{"formula": "Ag2 In2 S5 Zn1", "sg": "Cm, monoclinic", "xc": "r²SCAN", "remark": "signs depend on the cell's orientation", "piezo coefficient d11 [pC/N]": 3.5, "piezo coefficient d12 [pC/N]": -0.6, "piezo coefficient d13 [pC/N]": -2.6, "piezo coefficient d15 [pC/N]": -9.9, "piezo coefficient d24 [pC/N]": 9.2, "piezo coefficient d26 [pC/N]": 0.1}
{"formula": "O6 Ta2 Ti1", "sg": "C2/m, monoclinic", "xc": "r2SCAN+U", "density of states at the Fermi level with spin-orbit coupling [per eV per atom]": 0.26}